We ran PBEsol on AlZnTi₂ (#123) and found that its bulk resistivity at room temperature is 26.4 μΩ-cm.
When ScMgB₄ (#47) (1/1 superlattice) is calculated with PBEsol, the bulk resistivity at room temperature is 9.3 μΩ-cm.
We ran PBEsol on TiCd (#187) (same cell size and shape as MgTi) and found that its bulk resistivity at room temperature is 69.6 μΩ-cm.
We ran PBEsol on W₃Ta₂Ti (#10) and found that its bulk resistivity at room temperature is 13.7 μΩ-cm.
When Au5AgAl (P4/mmm) is calculated with PBEsol, the bulk resistivity at room temperature is 7.0 μΩ-cm.
We ran r2SCAN on AuRh3 (P-6m2) (on the lattice of IrRh3) and found that its bulk resistivity at room temperature is 18.5 μΩ-cm.
When Al₂GaZnMg (#107) is calculated with r2SCAN, the bulk resistivity at room temperature is 9.2 μΩ-cm.
When V₂ZrB₆ (#191) is calculated with PBEsol, the bulk resistivity at room temperature is 10.3 μΩ-cm.